We ran optB86b-vdW on a parallel bilayer of H-WTe2 on HfS2 in AbC BcB stacking (site order bottom to top, uppercase = anion, coherently strained layers) (remark: not checked against measurements; rough, as the gap is nearly or fully closed; sensitive to the choice of valence shells) and found that its energy relative to AbC AbA stacking is 10.27 meV per unit cell and its vertical separation between the closest atomic planes of neighboring layers is 3.251 Å.

When an O atom (of a hydroxyl; neighbours Zn at 1.95 Å (which has 4 O), Zn at 2.03 Å (4 O); H at 0.967 Å; 0.97 Å from the defect) at interstitial H (charge -1; as a hydroxyl; nearest metals Zn at 2.5 Å, Zn at 2.5 Å, Zn at 3.3 Å, Zn at 3.4 Å and Zn at 3.6 Å) in amorphous ternary oxide containing gallium and zinc in a mole ratio of 1 to 5 is calculated with LAK ΔSCF on r2SCAN geometries (remark: a learned potential made the glass; it may ionize in a larger cell; metals trap two of the electrons, and in HSE06 such forms are almost never as stable as charge +1; without the cell's charged background, about 0.2 eV higher per unit of positive charge), the O 1s XPS binding energy shift vs. the mean over O atoms in the defect-free film is 0.76 eV.

We ran TASK on a regular Si-Si bond with added S near the interface of SiO2 on Si(001) (0.2 Å into the amorphous SiO2 from interface 2) (remark: one site in one model; one charge is only metastable; includes a wider rearrangement of the stack; the same calculation in HSE06 missed its lab check) and found that its (+2/+1) charge transition level above the Si VBM is -0.45 eV, its (+2/0) charge transition level above the Si VBM is -0.79 eV and its (+1/0) charge transition level above the Si VBM is -1.14 eV.

We ran one-shot HSE06 on r2SCAN+rVV10 orbitals and geometries on a Pca2_1 Hf0.5Zr0.5O2 (100) slab in vacuum (6 cation layers) (polar axis c, alternating Hf and Zr cation planes, 1×2 surface supercell, unpassivated, 2 Dy_Hf + 1 V_O per 51 Å² cell, dopants in the middle layers) (remark: not checked against measurements; the doped film is only metastable; the k-mesh can miss a band edge; 4f levels left out) and found that its IP (face with the higher vacuum level prior to doping) is 8.19 eV, its ionization energy of the face with the lower pre-doping vacuum level is 8.42 eV, its electron affinity of the surface that had the higher vacuum level before doping is 2.93 eV, its EA on the side with the lower vacuum level before dopant incorporation is 3.15 eV and its calculated E_g (counting any surface states) is 5.27 eV.

We ran transition-state theory with Eckart tunneling on ωB97M-V//ωB97X-D3(BJ) on the gas-phase ligand exchange MoHCp(CO)3 + AlCl3 → MoHCl(CO)3 + AlCpCl2 (remark: not checked against measurements; in ωB97M-V at 300 °C it's limited by the products' separation, so only an upper bound) and found that its log10 k at 100 °C (high-pressure limit, k in cm³ molecule⁻¹ s⁻¹) is -34.5, its log10 k at 200 °C (high-pressure limit, k in cm³ molecule⁻¹ s⁻¹) is -28.8, its log10 k at 300 °C (high-pressure limit, k in cm³ molecule⁻¹ s⁻¹) is -25.1 and its log10 k at 400 °C (high-pressure limit, k in cm³ molecule⁻¹ s⁻¹) is -22.4.

We ran r2SCAN on r2SCAN+rVV10 geometries on a C atom (bonded to 3 H and C; one of 3 alike) of intact adsorbed tBuNH2 on surface-hydroxylated m-HfO2(-111) (2.3 OH_t and 2.3 OH_br per nm²) (at a coverage of 0.76/nm²) and found that its initial-state Bader charge of C (no core hole) is 0.03 e, its atoms-in-molecules (AIM) charge on C with the core vacancy present and its charge counted is -1.11 e, its increase in the adsorbate's Bader electron population with the core hole (an overestimate of the charge transfer) is 0.09 and its max–min spread in initial-state C 1s chemical shifts among like atoms is 0.13 eV.

When thermal ALD of TiN on N/Ti-terminated TiN(100) from TiF4, then NH3, then H2 (doses: 10 Pa for 2 s then 100 Pa for 10 s then 100 Pa for 10 s, with 5 s purges) is calculated with a mean-field microkinetic model on RPBE//rev-vdW-DF2 (worse than guessing on published processes) (remark: this model missed its lab check; the model lacks some of a nitride's states, so a lack of growth may be false; no growth of TiN; that may be false, as this functional puts deposition too far uphill), the net N growth per cycle at 400 °C is 0.00 atoms/nm² and the net Ti growth per cycle at 400 °C is 0.00 atoms/nm².

When an O atom (bonded to 2 In and 1 Ga; 3.88 Å from the defect) at interstitial H (charge -1; as H on metal; nearest metals In at 1.8 Å, Ga at 1.9 Å, Ga at 2.6 Å, In at 2.7 Å and Ga at 3.2 Å) in amorphous In-Ga oxide (In:Ga = 1:2) is calculated with LAK on r2SCAN geometries (remark: such values missed their lab check; a learned potential made the glass; usually not the lowest form at this charge), the nuclear quadrupole coupling constant C_Q of ¹⁷O is 5.87 MHz.